Calculated properties

Ti2Fe2Zn (Immm) | r2SCAN+SOC | magnetic anisotropy energy density: 0.089 MJ/m³ | magnetocrystalline anisotropy energy: 0.020 meV per magnetic atom | anisotropy field: 0.92 T | magnetic hardness parameter √(K/(μ₀M_s²)): 1.37
V₂Te (P4/nmm) | r2SCAN+SOC | magnetic anisotropy energy density: -1.13 MJ/m³ | magnetocrystalline anisotropy energy: -0.19 meV per magnetic atom
Fe₅Ni₇ (C2/m) | r2SCAN+SOC | magnetic anisotropy energy density: 0.47 MJ/m³ | magnetocrystalline anisotropy energy: 0.033 meV per magnetic atom | anisotropy field: 0.69 T | magnetic hardness parameter √(K/(μ₀M_s²)): 0.45 | theoretical (BH)_max: 558 kJ/m³
ludlockite PbFe₄As₁₀O₂₂ | r2SCAN+SOC | magnetic anisotropy energy density: 0.12 MJ/m³ | magnetocrystalline anisotropy energy: 0.099 meV per magnetic atom